Calculated properties

With SevenNet-l3i5 (machine-learned potential), we obtain for the tetragonal Ti<sub>4</sub>Pt<sub>5</sub>Zn(101) surface [P4/mmm, #123] (11.1 Å slab) a specific surface energy of 1.57 J m-2.
Calculations on the (010) surface of La2RuFeSi4 [Amm2] (8.4 Å film) with HSE06 (remark: doubtful: it includes the strain energy of another functional's geometry) yield a specific surface energy of 1.40 J m-2.
Calculations on monoclinic BiSb<sub>3</sub>W<sub>2</sub>O<sub>12</sub> [Cm, #8] with r2SCAN (remark: doubtful) yield a harmonic average of the effective mass of holes over crystal directions of 3.101 m_e.
With HSE06, we obtain for a carbon-on-aluminum substitution in sodalite-type Ca<sub>4</sub>Al<sub>6</sub>O<sub>13</sub> (1-in-12 replacement) (remark: doubtful: it includes the strain energy of another functional's geometry) a substitution energy E<sub>sub</sub> of 7.77 eV.
With SOGGA11, we obtain for a tungsten-on-bismuth substitution in trirutile MgBi<sub>2</sub>O<sub>6</sub> (1-in-8 replacement) a substitution energy E<sub>sub</sub> of -5.09 eV.
Calculations on an iron-on-manganese substitution (8-fold site) in monoclinic VMn<sub>2</sub>Se<sub>3</sub> [Pm, #6] (1-in-8 replacement) with r2SCAN+rVV10 yield a net μ<sub>spin</sub> per cell of 1 μB and a largest on-site spin moment of 4.043 μB.
With BLYP, we obtain for a (11-20) film of TiTaZnC (slab thickness of about 9 Å, surface indexed in the ordered cell) a calculated energy band gap of 0.00 eV.
With HSE06, we obtain for a sheet of AcFBrI (remark: doubtful) an ionization potential (IP) of 7.37 eV.
Calculations on neutral rhodium on the silver site in tetragonal Rh<sub>2</sub>AgSe<sub>4</sub> [I4<sub>1</sub>/amd, #141] (periodic cell with 28 atoms) with SCAN+rVV10 yield a mean density of states in a window of roughly ±0.4 eV centred on E<sub>F</sub> of 0.458 states/eV per atom.
Calculations on monoclinic ordered Sc<sub>2</sub>Ni<sub>3</sub>Sn<sub>0.5</sub>Ge<sub>1.5</sub> [Pm, #6] with MACE-MPA-0 (machine-learned potential) yield a G<sub>VRH</sub> of 47.60 GPa, a Hill Young's modulus E<sub>H</sub> of 126.5 GPa, a highest Gamma-point phonon wavenumber of the calculated cell of 286.8 cm⁻¹, an energy of mixing ΔE<sub>mix</sub> (reference states: Sc<sub>2</sub>Ni<sub>3</sub>Sn<sub>2</sub> and Sc<sub>2</sub>Ni<sub>3</sub>Ge<sub>2</sub>, both in space group R3m) of 15.56 meV per atom, a Hill-averaged Poisson ratio of 0.329 and a polycrystalline longitudinal sound velocity of 5.310 km s⁻¹.
Calculations on the cubic NbCo<sub>2</sub>Cu(110) surface [Fm-3m, #225] (8.2 Å slab) with PBEsol yield a work function Φ of 4.64 eV.
With PBEsol, we obtain for the (110) surface of Ti3GeC [Cmcm] (12.1 Å film) a mean density of states in a window of roughly ±0.2 eV centred on E<sub>F</sub> of 0.806 states/eV per atom.
With PBEsol, we obtain for the (001) surface of V2Al3 [P4132] (11.6 Å film) a specific surface energy of 1.83 J m-2.
With HSE06, we obtain for the (001) surface of CrGe2 [Pnma] (4.1 Å film) a calculated energy band gap of 0.00 eV.
With WC, we obtain for the monoclinic ordered Mg<sub>0.2</sub>Cd<sub>0.6</sub>Hg<sub>0.2</sub>Te(010) surface [Cm, #8] (6.9 Å slab) an ionization potential (IP) of 5.27 eV.
With PET-OMAD-S (machine-learned potential), we obtain for In2GaAlS6 [C2/c] (remark: without LO-TO splitting) a highest-frequency Γ mode without LO–TO splitting of 474 cm⁻¹.
Calculations on a tin-on-bismuth substitution in rhombohedral Sr<sub>2</sub>LuBiO<sub>6</sub> [R-3, #148] (1-in-4 replacement) with PBEsol (remark: doubtful) yield a net μ<sub>spin</sub> per cell of 0.346 μB and a largest on-site spin moment of 0.031 μB.
With PBEsol, we obtain for a germanium-on-carbon substitution in trigonal CV<sub>2</sub> [P-3m1, #164] (1-in-9 replacement) a mean density of states in a window of roughly ±0.4 eV centred on E<sub>F</sub> of 0.698 states/eV per atom.
With r2SCAN, we obtain for a neutral Ni-on-Cr antisite in CrNi9Cu2 [P4/mmm] (48-atom cell) a mean density of states in a window of roughly ±0.4 eV centred on E<sub>F</sub> of 1.070 states/eV per atom, a spin polarization P close to the Fermi level of -42.83 % and a largest on-site spin moment of 2.410 μB.
With r2SCAN, we obtain for the NaCl-type GaTe(110) surface (4.1 Å slab) a mean density of states in a window of roughly ±0.2 eV centred on E<sub>F</sub> of 0.355 states/eV per atom.
With r2SCAN+rVV10, we obtain for rhombohedral GeAs<sub>2</sub>Te<sub>4</sub> [R-3m, #166] a calculated max. energy gap near E<sub>F</sub> of 0.250 eV and a calculated E<sub>LUMO</sub> − E<sub>HOMO</sub> of 0.250 eV.
Calculations on the monoclinic ordered Mg<sub>0.5</sub>Zn<sub>0.5</sub>S<sub>0.75</sub>Te<sub>0.25</sub>(010) surface [Cm, #8] (8.0 Å slab) with PET-MAD-S 1.6 (machine-learned potential) yield a specific surface energy of 0.41 J m-2.
With HSE06, we obtain for the tetragonal BaRh<sub>4</sub>Sn<sub>6</sub>(001) surface [I-42m, #121] (14.4 Å slab) a work function Φ of 4.25 eV.
Calculations on a bismuth-on-magnesium substitution in tetragonal Mg<sub>2</sub>CuAlSe<sub>4</sub> [I-42m, #121] (1-in-8 replacement) with r2SCAN yield a lattice parameter a of 5.777 angstrom, a c-axis lattice parameter of 11.74 angstrom, an average bond length at the dopant site (4 nearest neighbors) of 2.895 angstrom and a relative change in volume per atom of 2.687 %.